DFT results

r2SCAN+rVV10 gives a (011)-oriented surface of C6H3B3F9K3 in #2 (top layer F, then F, half a layer of K, BF, H and F) a tensile surface stress τ averaged over in-plane directions of 0.2 N/m.
r²SCAN gives a dilute As solute in Y5Ge3 in #193 (remark: it replaces Ge; with a chemical potential of -2.47 eV for the replaced atom) an E_sol relative to the pure solute element of -3.41 eV.